## AlAuCa (space group P-62m)
DFT-r2SCAN results
mean Bader basin volume (Ca): 13.6 Å³
mean Bader basin volume (Au): 35.3 Å³
mean Bader basin volume (Al): 15.0 Å³

## Al5Ag4 (space group P-1)
DFT-r2SCAN results
elastic constant (C11): 138 GPa
elastic constant (C12): 82.5 GPa
elastic constant (C13): 75.6 GPa
elastic constant (C22): 125 GPa
elastic constant (C23): 81.1 GPa
elastic constant (C33): 157 GPa

## Ti2CaSrO6 (space group Pmc21)
r2SCAN shifted to the HSE06 gap results
refractive index at long wavelengths: 2.20
electronic permittivity: 4.85
refractive index at 589 nm: 2.28
birefringence at long wavelengths: 0.026
birefringence at 589 nm: 0.029
Abbe number: 21

## antiperovskite AlCe3N
DFT-r2SCAN results
colour CIELAB (L*): 79
colour CIELAB (a*): -1
colour CIELAB (b*): 15
colour CIELAB (C*): 15

## SnBeCu2Te4 (space group I-4)
r2SCAN+rVV10 results
mean electron mass: 0.22 electron masses

## Cu2Y3 (space group P4/mbm)
DFT-r2SCAN results
plasma frequency: 2.78 eV
rms Fermi velocity: 2.69 ×10⁵ m/s
resistivity times mean free path: 18.4 ×10⁻¹⁶ Ω m²
lowest plasma frequency: 2.71 eV
highest plasma frequency: 2.93 eV
resistivity times mean free path along best axis: 17.1 ×10⁻¹⁶ Ω m²

## Ca4SbTe3 (space group Pm-3m)
r2SCAN+rVV10 results
interband ε2 (0.5 eV): 21
interband ε2 (0.75 eV): 6.4
interband ε2 (1 eV): 1.6
interband ε2 (1.25 eV): 0.58
interband ε2 (1.5 eV): 1.5
interband ε2 (2 eV): 0.72

## Sn6Au2PtPd (space group P21/c)
DFT-r2SCAN results
energy of formation: -0.23 eV per atom

## C18H26N4O10S2 (space group P-1)
r2SCAN+rVV10 results
electron mass (at 24° from a): 3.6 m_e
electron mass (at 12° from [10−1]): 5.2 m_e
electron mass (at 3° from the normal to the ac plane): 31 m_e

## BiLa4PS2 (space group P2/m)
r2SCAN+rVV10 results
elastic constant (C11): 122 GPa
elastic constant (C12): 39.0 GPa
elastic constant (C13): 54.4 GPa
elastic constant (C22): 127 GPa
elastic constant (C23): 56.0 GPa
elastic constant (C33): 111 GPa

## SnNi2Sc2 (space group P4/mbm)
DFT-r2SCAN results
elastic constant (C11): 179 GPa
elastic constant (C12): 73.8 GPa
elastic constant (C13): 93.5 GPa
elastic constant (C33): 134 GPa
elastic constant (C44): 54.1 GPa
elastic constant (C66): 43.7 GPa

## Sn2BiNaBr8 (space group P2/m)
r2SCAN+rVV10 results
quadrupole coupling size (Bi): 59.0 MHz
highest NQR line (Bi): 9.83 MHz
field gradient Vzz (Sn): -3.53 ×10²¹ V/m²
field gradient's asymmetry (Sn): 0.64

## Ni4La3As4 (space group Immm)
DFT-r2SCAN results
mean Bader charge (La): 1.53 e
mean Bader charge (Ni): -0.25 e
mean Bader charge (As): -0.90 e

## Al3IrLa (space group I4mm)
DFT-r2SCAN results
interband ε2 (3 eV): 11
interband ε2 (5 eV): 9.7

## CaScPd2Ga2 (space group P-3m1)
DFT-r2SCAN results
mean interband ε2 from 800 to 2500 nm: 24

## ordered Ba0.2Sr0.8Zn (space group P4/mmm)
DFT-r2SCAN results
shear modulus: 18.3 GPa
Young's modulus: 44.8 GPa
Poisson ratio: 0.22
density: 4.48 g/cm³
hydrostatic bulk modulus: 26.9 GPa
universal anisotropy index: 0.10

## SnNi3Se4 (space group C2)
DFT-HSE06 results
calculated band gap: 0.00 eV

## antifluorite Li2Te (space group Fm-3m)
r2SCAN shifted to the HSE06 gap results
refractive index at long wavelengths: 2.19
electronic permittivity: 4.79
refractive index at 589 nm: 2.30
Abbe number: 15
onset of direct absorption at 1 per μm: 4.01 eV
calculated onset above band gap: 0.81 eV

## RhCoMnGe (space group F-43m)
DFT-r2SCAN results
volume: 12.8 Å³ per atom

## NbScB4 (space group P6/mmm)
DFT-r2SCAN results
volume: 9.5 Å³ per atom

## Pd6La2SiB (space group R-3m)
DFT-r2SCAN results
energy of formation: -0.78 eV per atom

## MoTlLiF6 (space group C2)
r2SCAN+U results
net moment: 0.22 μB per atom

## Cu4IrHf (space group F-43m)
DFT-r2SCAN results
states at Fermi level with spin-orbit coupling: 0.86 per eV per atom
cohesive energy with spin-orbit coupling: 4.96 eV/atom

## CuRh3Zr2 (space group P-3m1)
DFT-r2SCAN results
nearest neighbours (Zr–Rh): 2.66 Å
nearest neighbours (Rh–Cu): 2.71 Å